First-principles data

Compound, Symmetry, Case, Method, Remark, Ideal tensile strength (first peak of the true stress) [GPa], Engineering tensile strain at the peak stress [%], Change in the ideal tensile strength from the pure host's [%]
Ru, No. 194, "ordered substitutional alloy with Ti occupying 1/16 of the Ru sites, neutral Ru15Ti supercell, space group P-6m2, uniaxial tension along [0001], all other stress components relaxed", RPBE, not checked against measurements; earlier instabilities weren't tested; the pure host has one before its peak, 32.7, 12.5, -18.0